Calculated properties

Formula; Space group; System; Method; Cell volume per atom [Å³ per atom]
C3H7PO2; P-1; at 1 GPa; rVV10; 9
H₃Se₂; P1, no. 1; under an applied pressure of 2 GPa; rev-vdW-DF2; 14